Computed values

When Zn$_{8}$S$_{3}$Se$_{3}$Te$_{2}$ (P3m1) is calculated with DFT (PBE), the formation energy is -0.64 eV per atom.
When intermetallic CeZn$_{5}$ (P6/mmm) (+1.2% biaxial strain in the (11-20) plane) is calculated with RPBE+D3, the net magnetic moment μ is 0.13 μB/atom.
We ran DFT (PBE) on the sodium yttrium zirconium oxide NaYZr$_{2}$O$_{6}$ (Amm2) (at 1.5 GPa) and found that its m$_{e}$* is 0.49 m₀.
We ran DFT (PBEsol) on full-Heusler MnNi$_{2}$Ge (+1.5% uniaxial strain along [001]) and found that its mean atomic volume is 11.7 Å3/atom.